InGaAlN3 in Cc, mercury-on-indium substitution, 1-in-6 replacement by HSE (remark: doubtful) -> theoretical E_gap (HOMO-LUMO) 0.802 eV
Bi8Se5Cl in Cm, close pair by HSE06+D3(BJ) -> theoretical E_gap (HOMO-LUMO) 0.000 eV
orthorhombic zinc silicon nitride, iron-on-silicon substitution, Fe doping level: 25% by vdW-DF-cx -> theoretical E_gap (HOMO-LUMO) 0.000 eV
RbMnI3 in P-1, neutral I vacancy (2-fold site), 30-atom cell by r²SCAN -> theoretical E_gap (HOMO-LUMO) 1.483 eV
Zr3SiO8 in I-42m, N substituting for O (4-fold site), 1 in 32 by PBE0 -> theoretical E_gap (HOMO-LUMO) 2.933 eV, total magnetic moment per cell 1 μB, largest local magnetic moment (spin contribution) 0.582 μB
Na2ZnSn2S6 in Fdd2, indium-on-tin substitution, 1-in-8 replacement by CAM-B3LYP -> theoretical E_gap (HOMO-LUMO) 3.795 eV, total magnetic moment per cell 1 μB, largest local magnetic moment (spin contribution) 0.656 μB
VIn2AlO6 in R3, neutral In vacancy (site 2 of 2), 40-atom cell by r2SCAN+rVV10 -> theoretical E_gap (HOMO-LUMO) 0.392 eV
Mg3Nb6O11 in P-3m1, palladium-on-niobium substitution, 1-in-12 replacement by r2SCAN+D3(BJ)-ATM -> theoretical E_gap (HOMO-LUMO) 0.000 eV
chalcopyrite cadmium tin phosphide, nickel-on-cadmium substitution, Ni doping level: 10% by vdW-DF3-opt2 -> theoretical E_gap (HOMO-LUMO) 0.000 eV
Hf3Ti2S4Se6, Ga substituting for Ti (next to 1 S and 5 Se) in a sheet, 1 in 4 by r²SCAN -> theoretical E_gap (HOMO-LUMO) 0.000 eV
Ba4PbSn3O12 in Im-3m, neutral interstitial lithium atom, 40-site supercell by HSE -> theoretical E_gap (HOMO-LUMO) 0.000 eV
Hg4Zn3Te7 in Cm, neutral vacant tellurium site (site 2 of 7), 42-site supercell by WC -> theoretical E_gap (HOMO-LUMO) 0.000 eV
Ta3S5 in P1 by GGA-PBEsol -> theoretical E_gap (HOMO-LUMO) 0.000 eV
NbSe2Br2 in C2/m, P substituting for Se (site 1 of 2), 1 in 20 by vdW-DF-cx -> theoretical E_gap (HOMO-LUMO) 0.141 eV
In8N3P2As3 in Pm, selenium-on-phosphorus substitution (site 2 of 2), 1-in-4 replacement by HSE -> theoretical E_gap (HOMO-LUMO) 0.000 eV
Al5P3As2 in C2, neutral vacant phosphorus site (site 1 of 2), 30-site supercell by evGW0@r2SCAN -> theoretical E_gap (HOMO-LUMO) 0.996 eV
post-perovskite sodium zinc fluoride in Cmcm, neutral vacant sodium site, 30-site supercell by SCAN+rVV10 -> theoretical E_gap (HOMO-LUMO) 0.000 eV
magnesium tetraboride in Pnma, antimony-on-magnesium substitution, Sb doping level: 25% by HSE -> theoretical E_gap (HOMO-LUMO) 0.000 eV
Ga6AlCN6 in C2, intermediate pair by HSE -> theoretical E_gap (HOMO-LUMO) 0.000 eV
InAl3AsSb3 in Amm2, neutral vacant aluminum site (next to 1 As and 3 Sb), 32-site supercell by GGA-PBEsol -> theoretical E_gap (HOMO-LUMO) 0.000 eV
InAl4PAs4 in Imm2, neutral P-on-In antisite, 50-atom cell by MN15 -> theoretical E_gap (HOMO-LUMO) 1.809 eV
Ba3Ru4Ga4 in I-43m by r²SCAN -> theoretical E_gap (HOMO-LUMO) 0.000 eV
Hg7STe6 in I-4m2, copper-on-mercury substitution (site 4 of 4), 1-in-14 replacement by HSE -> theoretical E_gap (HOMO-LUMO) 0.000 eV
K3NaZn2Sn2 in Pm by GGA-PBEsol -> theoretical E_gap (HOMO-LUMO) 0.133 eV
Ga6P2AsSb3 in P1, neutral arsenic-on-gallium antisite (site 5 of 6), 24-site supercell by r²SCAN -> theoretical E_gap (HOMO-LUMO) 0.185 eV
β-CuCNS in R3m, Re substituting for Cu, 1 in 8 by r²SCAN -> theoretical E_gap (HOMO-LUMO) 0.798 eV
SiS2 in P21/c, I substituting for S (site 2 of 2), 1 in 24 by RS-DDH -> theoretical E_gap (HOMO-LUMO) 2.174 eV, total magnetic moment per cell 1 μB, largest local magnetic moment (spin contribution) 0.246 μB
In4As3Sb in I-42m, neutral vacant antimony site, 32-site supercell by WC -> theoretical E_gap (HOMO-LUMO) 0.000 eV
GaSeS in P1, neutral Ga vacancy (next to 2 S and 2 Se), 36-atom cell by LDA -> theoretical E_gap (HOMO-LUMO) 0.000 eV
Sb2AsS2 in C2/m, tantalum-on-antimony substitution (5-fold site), 1-in-12 replacement by HSE06+D3(BJ) -> theoretical E_gap (HOMO-LUMO) 0.000 eV
ZrO2 in P42/nmc, Ir substituting for Zr, 1 in 16 by r2SCAN+rVV10 -> theoretical E_gap (HOMO-LUMO) 0.997 eV
Cu2CoCrO4 in C2/m, vanadium-on-chromium substitution, 1-in-4 replacement by r2SCAN+rVV10 -> theoretical E_gap (HOMO-LUMO) 0.000 eV